LAK ΔSCF on r2SCAN geometries run on amorphous ZrO2 between TiN(001) electrodes with 5.2 more O per nm², N atom (bonded to 5 Ti at 2.12 to 2.15 Å and 1 Zr at 2.64 Å; in the electrode's outer plane) in a stack (remark: atoms' shifts narrowly missed their lab check; one small model of the interface) finished: Fermi-level-referenced N 1s binding energy (calibrated with one measured line) = 396.57 eV, N 1s CLS vs. mean BE inside the electrode = -0.65 eV
PBEsol ΔSCF on r2SCAN+rVV10 geometries run on pristine TiN(100), surface N atom (bonded to 5 Ti, and to B of the adsorbate; 0.2 Å above the adsorbate-free surface's top heavy atom) beside intact adsorbed BCl3, coverage 0.86 per nm² (remark: its lab check passed, but had no case like this) finished: N 1s XPS peak position on a Fermi-referenced binding-energy scale calibrated with one measured line = 397.65 eV, N 1s binding energy shift relative to the substrate peak = 0.22 eV
RPBE ΔSCF on r2SCAN+rVV10 geometries run on Mo(110), with half a layer of O in threefold hollows (2×1), N atom (in C2H6N; bonded to 2 C, and to 2 Mo of the surface) of reacted Ta(NMe2)5 (split into C8H24N4Ta (on Mo and O) and C2H6N (on Mo)), coverage 0.89 per nm² (remark: its lab check passed, but had no case like this; other products may be lower) finished: N 1s XPS peak position on a Fermi-referenced binding-energy scale calibrated with one measured line = 398.40 eV
r2SCAN ΔSCF on r2SCAN+rVV10 geometries run on α-cristobalite SiO2(101) with 4.9 single silanols per nm², N atom (in C12H33N4Ti; bonded to 2 C and Ti; N-C 1.45 to 1.46 Å, N-Ti 1.98 Å) of reacted Ti(NEtMe)4 (turned into C12H33N4Ti (with H from the slab, on O)), coverage 0.61 per nm² (remark: its lab check passed, but had no case like this; other products may be lower) finished: N 1s BE (vs. E_vac of the adsorbate-free surface, one-point calibration to experiment) = 402.65 eV
PBEsol ΔSCF on r2SCAN+rVV10 geometries run on (0001) face of beta-Si3N4 bearing 6.0 NH2 and 6.0 NH species per square nanometre, surface N atom (bonded to H and Si, and to Si of the adsorbate; donating an H bond to N; level with the adsorbate-free surface's top heavy atom) beside the adsorbed product of the step N-H* + N-SiH3* → (N)2SiH2* + H2 (earlier: SiH3(NiPr2) binds at N-H and loses NiPr2 as HNiPr2), coverage 0.67 per nm² (remark: its lab check passed, but had no case like this; the product may have lower forms) finished: N 1s BE (vs. E_vac of the adsorbate-free surface, one-point calibration to experiment) = 401.21 eV, N 1s binding energy shift relative to the substrate peak = 0.66 eV
r2SCAN ΔSCF on r2SCAN+rVV10 geometries run on pristine W(110), N atom (in C8H22MoN4; bonded to 2 C and Mo, and to W of the surface; N-C 1.44 to 1.46 Å, N-Mo 2.29 Å, N-surface W 2.14 Å; one of 2 alike) of reacted Mo(NMe2)4 (split into C8H22MoN4 (on W) and 2 × H (on W)), coverage 0.88 per nm² (remark: its lab check passed, but had no case like this; other products may be lower) finished: N 1s XPS peak position on a Fermi-referenced binding-energy scale calibrated with one measured line = 397.93 eV
PBEsol ΔSCF on r2SCAN geometries run on stack of HfO2 (monoclinic, (010) orientation) between TiN(001) electrodes with its oxygen content raised by 3.7 atoms/nm², N atom (bonded to 1 H at 1.04 Å and 3 Ti at 2.15 to 2.29 Å; bonded to the added H; 2.1 Å into the electrode from the electrode's outer plane) at interstitial H (2.7 Å into the electrode from the electrode's outer plane) in a stack (remark: atoms' shifts narrowly missed their lab check; one small model of the interface) finished: Fermi-level-referenced N 1s binding energy (calibrated with one measured line) = 397.85 eV, N 1s core-level shift (CLS) referenced to the mean binding energy within the electrode in the absence of the defect = 0.47 eV, N 1s binding energy shift due to initial-state effects, relative to the line averaged over the electrode interior before the defect is introduced = 0.16 eV, N 1s BE shift due to core-hole screening, relative to the mean line inside the electrode with the defect absent = 0.31 eV
PBEsol ΔSCF on r2SCAN+rVV10 geometries run on pristine NiAl(110), N atom (bonded to 3 H, and to Al of the surface) of intact adsorbed NH3, coverage 1.08 per nm² (remark: its lab check passed, but had no case like this) finished: N 1s XPS peak position on a Fermi-referenced binding-energy scale calibrated with one measured line = 400.52 eV
PBEsol ΔSCF on r2SCAN+rVV10 geometries run on a-HfO2 with F coverage of 6.7 nm⁻², N atom (bonded to 2 C and Si, and to Hf of the surface) of intact adsorbed SiMe3(NMe2), coverage 0.84 per nm² (remark: its lab check passed, but had no case like this; one small patch, and a learned potential made the glass; the surface is metastable, as it has a lower form) finished: N 1s BE (vs. E_vac of the adsorbate-free surface, one-point calibration to experiment) = 404.92 eV
PBEsol ΔSCF on r2SCAN+rVV10 geometries run on bare cubic TaN(100), distorted, N atom (bonded to 2 C and Hf, and to Ta of the surface; one of 3 alike) of intact adsorbed HfCp(NMe2)3, coverage 0.65 per nm² (remark: its lab check passed, but had no case like this; the thin slab distorts; the surface is metastable, as it has a lower form; the slab is probably too thin, so it may be 0.4 eV off; a bond of the surface opens) finished: N 1s XPS peak position on a Fermi-referenced binding-energy scale calibrated with one measured line = 399.09 eV, N 1s binding energy shift relative to the substrate peak = 0.45 eV
PBEsol ΔSCF on r2SCAN+rVV10 geometries run on pristine Rh(111), N atom (bonded to 2 C and Sn, and to Rh of the surface; one of 2 alike) of intact adsorbed Sn(NMe2)4, coverage 1.01 per nm² (remark: its lab check passed, but had no case like this; partly dissociated, with a bond stretched by over 18%; at best metastable, as a reacted form is lower) finished: N 1s XPS peak position on a Fermi-referenced binding-energy scale calibrated with one measured line = 397.79 eV
r2SCAN ΔSCF on r2SCAN+rVV10 geometries run on bare C54-TiSi2(001), N atom (bonded to 2 C and Si, and to Ti of the surface) of intact adsorbed SiMe2(NMe2)2, coverage 0.64 per nm² (remark: its lab check passed, but had no case like this; the thin slab distorts; the surface is metastable, as it has a lower form; the hole is probably overscreened in this small cell) finished: N 1s XPS peak position on a Fermi-referenced binding-energy scale calibrated with one measured line = 399.97 eV
HSE06 ΔSCF on r2SCAN+rVV10 geometries run on gaseous N,N'-dimethylacetamidine (HMe-amd), N atom (bonded to 2 C), isolated molecule finished: N 1s photoelectron peak position on a vacuum-referenced binding-energy scale calibrated with one experimental line = 403.14 eV, EB(N 1s) − EB(N 1s of N bonded to 3 H in gas-phase NH3) = -2.38 eV
RPBE ΔSCF on r2SCAN+rVV10 geometries run on bare CoSi2(111), ending in a Si-Co-Si trilayer, N atom (bonded to 2 C and Si, and to Si of the surface) of intact adsorbed SiH3(NEt2), coverage 0.91 per nm² (remark: its lab check passed, but had no case like this; at best metastable, as a reacted form is lower) finished: N 1s XPS peak position on a Fermi-referenced binding-energy scale calibrated with one measured line = 399.53 eV
RPBE ΔSCF on r2SCAN+rVV10 geometries run on H/Ru(0001) (1 ML, fcc hollow), N atom (in C6H18N3Sn; bonded to 2 C and Sn, and to Ru of the surface) of reacted Sn(NMe2)4 (split into C6H18N3Sn (on Ru) and C2H7N (with H from the slab, with no bond to the surface)), coverage 0.99 per nm² (remark: its lab check passed, but had no case like this; other products may be lower) finished: N 1s XPS peak position on a Fermi-referenced binding-energy scale calibrated with one measured line = 397.59 eV
RPBE ΔSCF on r2SCAN+rVV10 geometries run on pristine Ir(111), N atom (bonded to N, and to Ir of the surface) of intact adsorbed N2, coverage 0.98 per nm² finished: N 1s XPS peak position on a Fermi-referenced binding-energy scale calibrated with one measured line = 400.45 eV